- cleavage of adsorbed CH3CH2OH to adsorbed CH3CHOH plus adsorbed H on Mo(110) precovered to 1.1 PhMe per nm², supercell area of 1.75 nm²: optB88-vdW//rev-vdW-DF2 (remark: the same calculation in rev-vdW-DF2 missed its lab check on clean surfaces' barriers; any barrier to entering the layer is left out) TS energy vs. gas-phase reactant -0.14 eV
- an extra Ga atom in amorphous Ru50Zr50, relaxed from the largest voids, mean over sites: r2SCAN (remark: a learned potential made the glass) net Bader charge on Ga in the relaxed resting position -0.58 e, QTAIM atomic volume of Ga at the equilibrium position 17.8 Å3, magnetic moment of Ga at its equilibrium site 0 Bohr magnetons, relaxed NN distance around Ga 2.54 angstrom
- SnSiSSe in SnS-type monolayer form, Si and S up, Sn and Se down, second-lowest form kept from a search in a 2×2 cell, on the polar form's lattice, space group P1: r2SCAN+rVV10 (remark: not checked against measurements; only roughly relaxed, and may have returned to the polar or another known form) magnitude of the electrostatic potential step across it 0.70 V, thickness measured from the bottom atomic plane to the top atomic plane 3.29 angstrom
- amorphous In-Ga-Zn oxide (In:Ga:Zn = 1:2:1), In atom (bonded to 5 O; to 6 O without the defect; 2.35 Å from the defect) at an O vacancy (charge +2; the missing O was bonded to 2 In, 1 Ga and 1 Zn; nearest metals In at 2.3 Å, In at 2.5 Å, Ga at 2.5 Å, Zn at 2.5 Å and In at 3.3 Å): r2SCAN (remark: such values missed their lab check, which had only other elements; a learned potential made the glass) QCC C_Q for In-115 306 MHz, quadrupolar asymmetry parameter ηQ 0.35
- reaction Ru(PhEt)(chd)* → Ru(cyclo[C(CH2CH2)CHCHCHCHCH])(chd)* + H* on Ru(10-15) precovered with 5.9 O per nm², 1.69 nm² cell, PhEt: ethylbenzene, chd: 1,3-cyclohexadiene: harmonic transition-state theory on r2SCAN+rVV10//rev-vdW-DF2 (remark: the same calculation in rev-vdW-DF2 missed its lab check on clean surfaces' barriers; a bond is so stretched that an adsorbate may be little more than its pieces; the layer rearranges into a higher form than its reference, and a lower one may exist; the search may have missed a lower arrangement of the layer; may be too fast, as any rise to the separated fragments isn't counted) log10 k_fwd (s⁻¹) at 200 °C 6.8, log10 k_fwd (s⁻¹) at 300 °C 7.8, log10 k_fwd (s⁻¹) at 400 °C 8.5
- amorphous 5:1:6 indium-gallium-zinc oxide, O atom (bonded to 2 In and 2 Zn; 2.75 Å from the defect) at an O vacancy (charge 0; the missing O was bonded to 1 In and 3 Zn; nearest metals In at 1.8 Å, Zn at 1.9 Å, Zn at 2.1 Å, Zn at 2.7 Å and Zn at 3.7 Å): HSE06 on r2SCAN geometries (remark: such values missed their lab check; a learned potential made the glass) ¹⁷O NMR quadrupolar coupling parameter C_Q -2.11 MHz
- amorphous In-Ga-Zn oxide (In:Ga:Zn = 10:1:1), O atom (of a hydroxyl; neighbours In at 2.13 Å (which has 5 O), In at 2.16 Å (6 O); H at 0.986 Å; 0.99 Å from the defect) at interstitial H (charge -1; as a hydroxyl; nearest metals In at 2.4 Å, In at 2.5 Å, In at 2.7 Å, In at 2.9 Å and Ga at 3.2 Å): r2SCAN ΔSCF (remark: a learned potential made the glass; it may ionize in a larger cell; metals trap two of the electrons, and in HSE06 such forms are almost never as stable as charge +1; includes a lasting rearrangement of the glass; without the cell's charged background, about 0.2 eV higher per unit of positive charge) ΔBE(O 1s) relative to the O mean in the defect-free film 0.93 eV
- gas-phase ion-pair formation e⁻ + Mg(NH2)(NHtBu) → Mg(NH2)⁻ + NHtBu⁺ (rearranged) + e⁻: r2SCAN-D4//ωB97X-D3(BJ) (remark: not checked against measurements) thermochemical threshold Eth(0 K) 7.19 eV
- vitreous TeO2, reaction Te-O + HF → Te-F + H-O of one molecule with one Te-O bond, for one representative 2.13 Å Te–O bond, attacked Te coordinated by 4 O, leaving O by 2 Te, Te–O–Te angle 132°: PBE0-D3(BJ) on r2SCAN+rVV10 geometries (remark: a learned potential made the glass) calculated Eg(Γ) before the molecule arrives 4.68 eV
- a-InGaO (In:Ga = 3:1), O atom (bonded to 2 In and 1 Ga; 3.89 Å from the defect) at interstitial H (charge +1; as a hydroxyl; nearest metals Ga at 2.2 Å, In at 2.6 Å, In at 2.6 Å, In at 2.7 Å and In at 2.7 Å): LAK on r2SCAN geometries (remark: such values missed their lab check; a learned potential made the glass) ¹⁷O NMR quadrupolar coupling parameter C_Q 3.62 MHz
- reaction SiH4* + Cl* → SiH3* + HCl* on Ru/Si-terminated CsCl-type RuSi(110) precovered with 7.2 Cl per nm², supercell area of 0.97 nm²: rev-vdW-DF2 (remark: this method missed its lab check on clean surfaces' barriers; the surface itself rearranges; the layer rearranges into a higher form than its reference, and a lower one may exist; it binds differently on the clean surface; the clean surface's value is doubtful) transition-state energy relative to that on the clean surface, both referenced to the gas phase 1.09 eV
- diamond cubic silicon, Se_Si-Ni_i pair, net magnetization 0 μB (q = +2), 1 μB (q = +1): HSE06 (remark: other motions may carry the capture; such barriers missed their lab check, and real ones can be far lower) hole capture barrier from Marcus theory (initial charge state +1) 0.82 eV
- 4H-silicon carbide, Mg_Si-Mg_Si pair, hexagonal and quasi-cubic Si sites, net spin 2 μB at charge 0 and 3 μB at charge -1, metastable configuration at charge -1: HISS (remark: the spin is unsure; may be a broken-symmetry spin state; such barriers missed their lab check, and real ones can be far lower) hole capture barrier from Marcus theory (initial charge state -1) 0.19 eV
- O vacancy near the HfO2/SiO2/Si0.75Ge0.25(001) interface (Si0.75Ge0.25 strained to Si), 1.2 Å into the amorphous SiO2 from interface 1, the upper (001) face of Si0.75Ge0.25 against SiO2, total charge 0, reaction: Si-Si + HF → Si-F + H-Si: HISS + transition-state theory with a kT/h prefactor (remark: one path at one site in one model; may include a change elsewhere in the stack; not checked against measurements) log10 of the zero-point-energy-corrected forward reaction frequency in Hz (s⁻¹) at 125 °C 2.5, log10 of the zero-point-energy-corrected forward reaction frequency in Hz (s⁻¹) at 400 °C 7.0, log10(k_rev/s⁻¹) with zero-point energy correction at 125 °C -34.9, log10(k_rev/s⁻¹) with zero-point energy correction at 400 °C -15.1
- near-interface O vacancy with 2 N substituted for 2 O beside it, for amorphous HfO2 on amorphous In2O3, 2.4 angstroms inside the In2O3 (amorphous) from interface 1: r2SCAN (remark: one site in one model; one charge is only metastable; the glass itself may hold the carrier; the defect moves or rebonds away from this site; includes a wider rearrangement of the stack; an unsure charge correction; the same calculation in HSE06 missed its lab check) +5/0 trap level above the valence band edge of amorphous In2O3 1.22 eV
- α-cristobalite SiO2(101) with an F coverage of 4.9 nm⁻², ligand transfer F* + B(OCH3)3 → OCH3* + BF(OCH3)2, which hands OCH3 to a top Si atom (originally bonded to 3 O and 1 F), 1.63 nm² supercell: r2SCAN+rVV10 interatomic O-Si distance in the activated complex (bond made by the reaction) 1.73 angstrom, interatomic B-F distance in the activated complex (bond made by the reaction) 1.63 angstrom, r(B-O) at the TS, bond broken 1.54 angstrom, r(F-Si) at the TS, bond broken 1.91 angstrom, ν_imag of the transition state (lower bound) 39 1/cm
- As dangling bond (backed by one Al, one Ga and one In) with added O near the interface of Al2O3 on As-terminated In0.5Ga0.5As(001), In0.5Ga0.5As side of interface 2 with Al2O3 (lower In0.5Ga0.5As(001) face, As-terminated), distance 0.8 Å: r2SCAN (remark: one site in one model; one charge is only metastable; a lower structure may be missing; the passivant also bonds to other atoms; the same calculation in HSE06 missed its lab check) +1/0 trap level above the In0.5Ga0.5As valence band edge 0.24 eV
- amorphous 4:1:1 indium-gallium-zinc oxide, O atom (bonded to 3 In; to 4 In without the defect; 3.08 Å from the defect) at an O vacancy holding one H (charge -1; as H on metal; the missing O was bonded to 2 In, 1 Ga and 1 Zn; nearest metals In at 1.7 Å, Ga at 1.8 Å, Zn at 2.3 Å, In at 2.5 Å and Zn at 3.8 Å): r2SCAN (remark: not checked against measurements; a learned potential made the glass; metals trap two of the electrons, and in HSE06 such forms are almost never as stable as charge +1; without the cell's charged background, about 0.2 eV higher per unit of positive charge; with the core hole its sign may differ) O 1s BE shift (initial state only) vs. mean O BE of the defect-free film 0.32 eV, change in the atom's initial-state O 1s binding energy on introducing the defect -0.06 eV
- clean β-Si3N4(10-10) surface, B atom (bonded to 3 Cl, and to N of the surface) of intact adsorbed BCl3, surface coverage 0.76 nm⁻²: r2SCAN on r2SCAN+rVV10 geometries (remark: at best metastable, as a reacted form is lower; a bond of the surface opens; less sure, as electrons probably drifted into a level that the hole pulls down) Q_Bader of B (final state, incl. core-hole charge) 0.70 e, Bader electrons gained by the adsorbate upon core-hole creation (overestimates the charge transfer) 0.77
- ditungsten nitride (#141), freestanding 0.38-nm-thick (101)-oriented thin film, [010] transport at 300 K, slab of 6 atomic layers with two tungsten-terminated surfaces, each cleaved 0.94 Å above the subsurface N/W layer: r2SCAN (remark: not checked against measurements) ballistic-limit G/W (chemical potential shift Δμ = -0.2 eV) 3.03 G₀/nm, ballistic-limit G/W (chemical potential shift Δμ = -0.1 eV) 2.83 G₀/nm, ballistic-limit G/W (chemical potential shift Δμ = +0.1 eV) 3.19 G₀/nm, ballistic-limit G/W (chemical potential shift Δμ = +0.2 eV) 3.26 G₀/nm
- a-GaZnO (Ga:Zn = 2:1), O atom (bonded to 2 Ga and 1 Zn; 2.69 Å from the defect) at interstitial H (charge -1; as a hydroxyl; nearest metals Ga at 2.5 Å, Zn at 2.5 Å, Zn at 2.5 Å, Ga at 3.0 Å and Ga at 3.0 Å): r2SCAN (remark: such values missed their lab check; a learned potential made the glass; metals trap two of the electrons; includes a lasting rearrangement of the glass) ¹⁷O NMR quadrupolar coupling parameter C_Q 5.81 MHz, quadrupolar asymmetry parameter ηQ 0.37
- a Ge vacancy near the interface of SiO2 on Si0.75Ge0.25(110) strained to Si, 2.9 Å into the Si0.75Ge0.25 from interface 1, at a site bonded to 1 Ge + 3 Si: TASK (remark: one site in one model; one charge is only metastable; the defect moves or rebonds away from this site; not converged with the cell's size; the same calculation in HSE06 missed its lab check) +2/0 trap level above the Si0.75Ge0.25 valence band edge -0.39 eV, -2/-3 trap level above the Si0.75Ge0.25 valence band edge 1.13 eV
- gaseous CoCp(chd), name: (1,3-cyclohexadiene)(cyclopentadienyl)cobalt: ωB97M-V//ωB97X-D3(BJ) (remark: not checked against measurements; the double hybrid and the other functionals disagree) IE_v 6.67 eV, AIE 6.23 eV
- zircon (ZrSiO4), F_O-Vac_Si pair, Q = 0, S = 1/2, point group ~Cs: DD-PBE0 on HSE06 geometries combined contribution of all fluorine atoms to the net spin magnetisation 0.00 electrons, combined contribution of all oxygen atoms to the net spin magnetisation 1.02 electrons, combined contribution of all silicon atoms to the net spin magnetisation 0.00 electrons, combined contribution of all zirconium atoms to the net spin magnetisation -0.02 electrons